r2SCAN on r2SCAN+rVV10 geometries predicts that the reaction Si-H + HF → Si-F + H2 of one molecule with one Si-H bond in hydrogenated a-SiCN containing 39 atom % H (Si₃₆N₂₂C₂₈H₅₄ supercell) (avg. over 3 typical bond sites) (remark: barely checked against measurements; the glass is a bond-switching model; probably about 0.2 eV too low, to judge by coupled cluster on molecules) has a transition-state energy (relative to the free gas and the empty glass) of 1.25 eV and an activation barrier (from the molecule's lowest state beside the bond) of 1.54 eV.

r2SCAN on r2SCAN+rVV10 geometries predicts that the reaction Sc-O + H2O → Sc-OH + H-O of one molecule with one Sc-O bond in non-crystalline Sc₂O₃ (avg. over 2 typical bond sites) (remark: barely checked against measurements; a learned potential made the glass; probably about 0.2 eV too low, to judge by coupled cluster on molecules; the search is unsure in glasses with a metal; many such bonds gave no path; the molecule may have easier ways to react; at some sites the attacked bond doesn't fully break; at some sites a higher saddle may lie on the way) has a transition-state energy (relative to the free gas and the empty glass) of 1.86 eV.

HSE06-D3(BJ)//r2SCAN+rVV10 gives the reaction C-H* + RuO4 → C-(RuO4·H)* on model SiOCH: methylated a-SiO₂, 2.8 Si-CH₃ nm⁻², 1.4 OH nm⁻² (1.45 nm² surface unit cell) (remark: r2SCAN+rVV10 missed its lab check on barriers; one patch of a glass that a learned potential made; the slab may have a lower form) a transition-state energy (relative to the separated reactants) of 0.60 eV.

optB88-vdW//r2SCAN+rVV10 gives the reaction HfCp2Cl2 → Hf(C5H5)2Cl* + Cl* (HfCp2Cl2 = dichlorobis(cyclopentadienyl)hafnium) at a full inhibitor layer of acetylacetone (enol) (bound by Hacac → C5H7O2* + ½ H2; 2.7 per nm²) on clean W(110) (1.48 nm² surface unit cell) (remark: not checked against measurements; other bonds change too; the inhibitors move aside, over an unknown barrier) a transition-state energy (relative to the separated reactants) of -0.08 eV and an activation barrier (from the adsorbed state) of 0.58 eV.